With r2SCAN+rVV10, we obtain for magnesium-doped HfO₂ in the polar Pca2_1 phase, Mg on 3.12% of cation sites with compensating V_O on 1.56% of O sites ((111) film, equibiaxial strain -1%, one SQS realization, cell contents Hf₃₁MgO₆₃) an effective coordination number of Mg of 5.6, a mean bond length of Mg of 2.094 Å, an effective coordination number of Hf of 6.7, a mean bond length of Hf of 2.122 Å, an effective coordination number of O of 3.4 and a mean bond length of O of 2.120 Å.

With DFT (PBEsol), we obtain for substitutional Mo on the Rh site at the 1/2⟨110⟩ 60° dislocation in rhodium metal in Fm-3m, cubic (b = 1/2⟨110⟩, line direction ⟨110⟩, slip plane (111), defect spacing of 8.0 Å along the line) (remark: the same calculation in r2SCAN missed its lab check in other metals) a binding energy to the dislocation (positive if they attract) of 0.24 eV.

Calculations on a normally bonded Si-Si pair near the interface between SiO₂ and the (001) face of Si₀.₇₅Ge₀.₂₅ constrained to the Si in-plane lattice parameter (1.6 Å into the Si0.75Ge0.25 from interface 1, total charge 0, reaction: among the atoms of Si-Si + H2O, a step that breaks Si-Si and O-H and forms Si-O, Si-H and Si-O) with r2SCAN+rVV10 (remark: one path at one site in one model; not checked against measurements) yield a reaction energy (final less initial state) of 0.26 eV.

Calculations on a 2-atom Ru cluster on chlorinated monoclinic HfO2(-111), with 2.3 terminal Cl and 6.9 bridging Cl per nm² (lowest-energy isomer located, incl. any surface reaction) with DFT (PBEsol) (remark: the same calculation in r2SCAN+rVV10 missed its lab check; may include a change of the surface itself; it reacts with the surface, and a lower structure may well be missing) yield a binding energy per atom against isolated adatoms (positive if bound) of -0.03 eV, an energy per atom relative to the bulk metal of 3.00 eV and a binding energy per atom against free atoms (positive if bound) of 4.76 eV.

With CCSD(T)//PBE0-D3(BJ), we obtain for the gas-phase reaction SiH3(NsBu2) → SiH2 + HNsBu2 (remark: not checked against measurements) an activation enthalpy at 298 K (one step) of 271.3 kJ/mol.

Calculations on Ta(NH₃)Cl₄ adsorbed on the nitrogen-terminated (10-11) face of epsilon-phase TaN with rev-vdW-DF2 (remark: some starts fell apart, so it may be short-lived) yield a shortest bond from adsorbate Ta to surface N of 2.13 Å, a shortest bond from adsorbate Ta to surface Ta of 2.92 Å, a shortest bond from adsorbate Cl to surface Ta of 2.46 Å, a longest Ta-Cl bond length within the adsorbate of 2.63 Å, a Ta-N bond length within the adsorbate of 2.33 Å and a N-H bond length within the adsorbate of 1.02 Å.

Calculations on the aqueous cleavage of the Ge-Si bond of Ge(SiH3)(OH)2-SiH3 (a cluster model of SiGe) by OH⁻ with N(CH3)4⁺ (3 further explicit waters, etchant at 1 mol/L, its parts already together, associative path) with ωB97M-V/SMD//B3LYP-D4 (remark: this method missed its lab check) yield an electronic energy of the reactant complex relative to the separated reactants of -64.8 kJ/mol, an electronic energy of the first transition state relative to the separated reactants (Ge-O forms and 2 H transfers) of -29.5 kJ/mol, an electronic energy of the first intermediate relative to the separated reactants (adduct) of -53.0 kJ/mol, an electronic energy of the second transition state relative to the separated reactants (Ge-Si breaks) of -11.1 kJ/mol, an electronic energy of the second intermediate relative to the separated reactants (with the bond broken and a new group on the center) of -10.6 kJ/mol and an electronic energy of the third transition state relative to the separated reactants (H transfer) of 11.3 kJ/mol.

With BEEF-vdW on rev-vdW-DF2 geometries, we obtain for an ordered monolayer of the carboxylic acid C13H23F3O2 (R-COOH → RCOO* + H*, R = 12,12,12-trifluorododecyl, H* on a surface anion) on adsorbate-free α-Al₂O₃(0001) (remark: not checked against measurements; a small difference, which magnifies errors; at one density or more, includes a rearrangement of the surface; at one density or more, a surface atom has sunk, which raises the work function, and another form may be as low) a reaction energy per added molecule (on going from 3.41 to 3.83 per nm², negative if favourable) of -2.6 eV.